Simulation summary

## tantalum (Im-3m), screw dislocation with Burgers vector 1/2⟨111⟩, slip vector 1/2⟨111⟩, line sense along ⟨111⟩, arrayed dipoles with a core-to-core spacing of 25 Å
GGA-PBEsol results
remark: not checked against measurements
dislocation core energy per unit length (core radius r_c = b): 0.199 eV/Å